Simulation summary

Within DD-RSH-CAM, substitutional Ca on the La site (Ca_La) in hexagonal La2O3 in P-3m1 (remark: r2SCAN misplaces the host's 4f levels; the host's gap may be too wide; this method missed its lab check) is found to have a trap level Et − Ev (+1/-1) of 1.94 eV and a trap depth Ec − Et (+1/-1) of 4.29 eV.

Within hybrid DFT (HSE06), substitutional K on the Al site (K_Al) in ordered Ga0.25Al0.75P in P-43m (alloy with ordered site occupancies) is found to have a trap level Et − Ev (+1/0) of 0.50 eV, a trap depth Ec − Et (+1/0) of 1.81 eV, a trap level Et − Ev (0/-1) of 1.06 eV, a trap depth Ec − Et (0/-1) of 1.25 eV, a trap level Et − Ev (-1/-2) of 1.47 eV and a trap depth Ec − Et (-1/-2) of 0.84 eV.

Within DFT (r2SCAN), a defect pair of substitutional Zn on the Ga site and substitutional S on the O site (Zn_Ga–S_O) in beta-Ga2O3 (lowest formation energy configuration for each q) (remark: its two charges lie on unlike sites or axes; not checked against measurements) is found to have a trap level Et − Ev (+3/+1) of 0.78 eV, a d(ET − EV)/dp, +3/+1 level of -20 meV/GPa and a pressure coefficient of the energy separation from the (+3/+1) level up to the CBM of 66 meV/GPa.

Within DD-RSH-CAM, substitutional Pd on the Al site (Pd_Al) in ordered AlSb0.5As0.5 in P-4m2 (alloy with ordered site occupancies) (remark: spin-orbit coupling matters here, and is left out; less sure for a partly filled d or f shell; a charge may not be stable) is found to have a trap level Et − Ev (-1/-2) of 1.32 eV and a trap depth Ec − Et (-1/-2) of 0.10 eV.

Within hybrid DFT (HSE06), substitutional W on the Al site (W_Al) in ordered In0.25Al0.75P in P-43m (alloy with ordered site occupancies) (remark: spin-orbit coupling matters here, and is left out; less sure for a partly filled d or f shell; the host's gap may be too narrow) is found to have a trap level Et − Ev (+1/0) of 1.44 eV, a trap depth Ec − Et (+1/0) of 0.97 eV, a trap level Et − Ev (0/-1) of 2.11 eV and a trap depth Ec − Et (0/-1) of 0.30 eV.

one excess Mn atom in hydrogenated a-SiCN at 39 at.% H (energetically preferred site of each cell, arithmetic mean over cells) was studied in r²SCAN+rVV10 on r²SCAN geometries (remark: not checked against measurements; the glass is a bond-switching model), where its trap level Et − Ev (+2/0) equals 1.07 eV.

A missing O atom (v_O) in zircon (ZrSiO4) (total magnetization (μB): 0 for q = +2, 1 for q = +1) was studied in hybrid DFT (HSE06) (remark: one charge is never the lowest (negative U)), where its trap level Et − Ev (+2/+1) equals 3.73 eV and its trap depth Ec − Et (+2/+1) equals 2.73 eV.

Within G0W0@r²SCAN + r²SCAN+rVV10 relaxation energies, substitutional Ti on the Sb site (Ti_Sb) in orthorhombic Sb2Se3 in Pnma (Wyckoff position 4c, coordinated by 5 Se at an average distance of 2.84 Å) (remark: a lower state may be missing; less sure for a partly filled d or f shell; not converged with the cell's size; not checked against measurements) is found to have a trap level Et − Ev (+1/0) of 1.23 eV.

Within DFT (r2SCAN), a defect pair of a H interstitial and a missing O atom (H_i–v_O) in baddeleyite-type HfO2 (4-coordinate O site, mean O–Hf bond length 2.20 Å, spin-only moments 1 μB (charge 0) and 0 μB (charge -1), charge 0 in a higher-lying local minimum) (remark: one charge is never the lowest (negative U); this method missed its lab check) is found to have a trap level Et − Ev (0/-1) of 4.09 eV and a trap depth Ec − Et (0/-1) of 0.50 eV.

Within HISS, a defect pair of Mg on a lattice site and Ge on a lattice site (Mg_C–Ge_C) in diamond (C) (total magnetization (μB): 1 for q = +1, 0 for q = 0) (remark: it has rearranged away from the named sites; this method missed its lab check) is found to have a trap level Et − Ev (+1/0) of 0.70 eV and a trap depth Ec − Et (+1/0) of 5.32 eV.

Al on N's site in wurtzite AlN in P63mc (net spin 2 μB at charge 0 and 1 μB at charge -1) was studied in DD-r²SCAN, where its trap level Et − Ev (0/-1) equals 4.59 eV and its trap depth Ec − Et (0/-1) equals 2.05 eV.

A defect pair of substitutional Mg on the B site and substitutional Be on the B site (Mg_B–Be_B) in BN in F-43m (lowest formation energy configuration for each q) was studied in hybrid DFT (HSE06) (remark: the pair may not be bound; not checked against measurements), where its trap level Et − Ev (-1/-2) equals 1.85 eV, its d(ET − EV)/dp, -1/-2 level equals 5 meV/GPa and its pressure coefficient of the energy separation from the (-1/-2) level up to the CBM equals -2 meV/GPa.

A defect pair of a H interstitial and substitutional F on the O site (H_i–F_O) in α-Al2O3 in R-3c (total magnetic moment 1 μB for q = +3 and 0 μB for q = +2, metastable configuration at q = +3) was studied in HISS (remark: the pair isn't bound at some charges; this method missed its lab check), where its trap level Et − Ev (+3/+2) equals 0.63 eV and its trap depth Ec − Et (+3/+2) equals 8.82 eV.

interstitial Sc in organosilicate glass (SiCOH) with a CH3/Si ratio of 2/3 (energetically preferred site of each cell, arithmetic mean over cells) was studied in r²SCAN+rVV10 on r²SCAN geometries (remark: not checked against measurements; the glass is a bond-switching model), where its trap level Et − Ev (+2/+1) equals 1.93 eV and its trap level Et − Ev (+1/0) equals 4.55 eV.

Within hybrid DFT (HSE06), a B interstitial (B_i) in ordered Ga0.5Al0.5Sb in P-4m2 (alloy with ordered site occupancies) (remark: a lower state may be missing; the guest may have taken a host atom's site; spin-orbit coupling matters here, and is left out; this method missed its lab check) is found to have a trap level Et − Ev (+1/-1) of 0.76 eV and a trap depth Ec − Et (+1/-1) of 0.33 eV.

Within DD-r²SCAN, Pd on Zr's site in monoclinic ZrO2 in P21/c (net spin 1 μB at charge +1 and 0 μB at charge 0) (remark: the same atoms are lower as another defect; the host itself traps this carrier about as well) is found to have a trap level Et − Ev (+1/0) of 1.06 eV and a trap depth Ec − Et (+1/0) of 4.95 eV.